compound; symmetry; system; theory; workfunction [eV]
InZnScY; No. 216; (110) slab, 5.0 Å thin film; GGA-PBEsol; 3.5
Z-phase CrTaN; -; (100) slab, 7.5 Å thin film; GGA-PBEsol; 4.3
Mo2VTi2; No. 166; (0001) slab, 9.0 Å thin film; r²SCAN; 3.5
GaInPd2Ca; No. 129; (100) slab, 8.7 Å thin film; GGA-PBEsol; 3.9
Zr3Te; -; (110) film, about 10 Å thick, with Se for the outermost Te; r²SCAN; 3.6
NiRu4Y5; No. 123; (110) slab, 4.8 Å thin film; r²SCAN; 3.0
NbTa2CN2; No. 156; (11-20) slab, 4.4 Å thin film; r2SCAN+SOC; 4.2
RuB; No. 71; (010) slab, 9.8 Å thin film; r²SCAN; 5.5